Computed values

HSE06+SOC predicts that holes in the valence band of ZrSrN2 [R-3m] has a highest power factor over relaxation time (with a coefficient of at least 100 microvolt per K, 600 K) of 25 ×10¹⁰ W/(m K² s).
r2SCAN+U and HSE06 predicts that CaFe2Ti2P6O24 [R3] has a strongest infrared line of 951 cm-1, a strongest infrared line's intensity of 5980 km/mol, a total infrared intensity of 57876 km/mol and a highest polar longitudinal frequency of 1205 cm-1.
r2SCAN+rVV10 predicts that Tl2MnGeTe4 [I-42m] has a vibrational free energy (50 K) of 15 meV/atom, a vibrational free energy (100 K) of 4 meV/atom, a vibrational free energy (200 K) of -31 meV/atom, a vibrational free energy (298 K) of -79 meV/atom, a vibrational free energy (600 K) of -269 meV/atom and a vibrational free energy (1000 K) of -580 meV/atom.
r2SCAN gives ZnAu2O4 [I41/amd] a static dielectric constant of 8.
r2SCAN+rVV10 and r2SCAN predicts that MgCaSrP2 [Cmc21] has a largest longitudinal e of 0.79 C/m², a largest longitudinal d of 23.0 pC/N, a largest shear d of 29.8 pC/N, a size of hydrostatic d of 9.0 pC/N, a largest longitudinal g of 139 mV m/N and a largest thickness coupling k2 of 7.4 %.
HSE06+SOC gives TlMo3Te3 [P63/m] a undoped carriers of each sign (300 K) of 4.8e+19 per cm³, a undoped carriers of each sign (600 K) of 6.8e+19 per cm³ and a undoped carriers of each sign (900 K) of 1e+20 per cm³.
r2SCAN predicts that YBiO3 [Pnma] has a rms displacement at 298 K (O, a) of 0.095 Å, a rms displacement at 298 K (O, b) of 0.100 Å and a rms displacement at 298 K (O, c) of 0.090 Å.
r2SCAN+U predicts that SrMn4O8 [C2/m] has a calculated least direct gap of 1.56 eV.
r2SCAN+U and HSE06 predicts that NbMnLaSrO6 [Pc] has a largest shear thickness coupling k2 of 0.7 %, a largest clamped film e31f of 0.42 C/m² and a largest harvesting figure of 0.66 GPa.
r2SCAN gives Cu3PSe3S [Cm] a highest phonon frequency of 424 cm-1, a highest longitudinal phonon frequency at gamma of 421 cm-1, a mean phonon frequency of 178 cm-1, a Debye temperature of the mean phonon frequency of 341 K, a widest phonon gap of 49 cm-1 and a zero point energy of 33.0 meV/atom.
r2SCAN gives CuNdOTe [P4/nmm] (remark: has imaginary modes) a most imaginary phonon frequency of -17 cm-1, a highest phonon frequency of 531 cm-1 and a highest longitudinal phonon frequency at gamma of 523 cm-1.
r2SCAN gives Zr2La2O7 [Cmc21] an elastic constant (C44) of 18.2 GPa, an elastic constant (C55) of 87.1 GPa and an elastic constant (C66) of 72.8 GPa.
r2SCAN gives Ba2CuAs2O8 [C2/m] a rms displacement at 298 K (Ba, a) of 0.092 Å, a rms displacement at 298 K (Ba, b) of 0.102 Å, a rms displacement at 298 K (Ba, c) of 0.101 Å, a rms displacement at 298 K (Cu, a) of 0.090 Å, a rms displacement at 298 K (Cu, b) of 0.077 Å and a rms displacement at 298 K (Cu, c) of 0.104 Å.
HSE06 gives BiCu2InSe4 [I-42m] an electronic permittivity of 9.02, a refractive index of 3.00, a birefringence of 0.005, a reflectance below the gap of 0.250 and an electronic polarisability of 35.9 Å³ per formula unit.
r2SCAN gives Ga2NiSm [Cmmm] (remark: without LO-TO splitting) a highest zone-center phonon frequency of 275 cm⁻¹.
r2SCAN+SOC gives holes in the valence band of ordered MgTe0.5S0.5 [I-42d] a Seebeck coefficient at 300 K (doping 1e+18 per cm³) of 649 μV/K, a Seebeck coefficient at 300 K (doping 1e+19 per cm³) of 452 μV/K, a Seebeck coefficient at 300 K (doping 1e+20 per cm³) of 270 μV/K and a Seebeck coefficient at 300 K (doping 1e+21 per cm³) of 133 μV/K.